Within HSE, Ti on Zr's site next to interstitial O in monoclinic ZrO2 (P21/c) (charge +1, spin 1/2, about C1 symmetry, nucleus: Zr with 8 O at 2.05 to 2.78 Å, 2.78 Å from the atom with the most spin) (remark: the isotropic part is numerically unsure by about 3 MHz; the isotropic part lacks core polarization) is found to have a principal ⁹¹Zr hyperfine value (smallest in size) of -0.63 MHz, a principal ⁹¹Zr hyperfine value (middle in size) of -1.55 MHz and a principal ⁹¹Zr hyperfine value (largest in size) of -6.05 MHz.

Within HSE, a complex of a missing O atom and Ta incorporated on the Hf sublattice (v_O–Ta_Hf) in ordered Hf₀.₅Zr₀.₅O₂ (Pc) (polar orthorhombic phase, Hf and Zr in alternate (001) planes, charge 0, spin 1/2, on the O site with 2 Hf and 2 Zr at a mean 2.19 Å, about C1 symmetry, nucleus: Zr with 6 O at 2.07 to 2.36 Å, 3.27 Å from the atom with the most spin) (remark: hardly checked against measurements for such a metal; the isotropic part is numerically unsure by about 3 MHz; the isotropic part lacks core polarization) is found to have a principal ⁹¹Zr hyperfine value (smallest in size) of 6.86 MHz, a principal ⁹¹Zr hyperfine value (middle in size) of 11.8 MHz and a principal ⁹¹Zr hyperfine value (largest in size) of 15.2 MHz.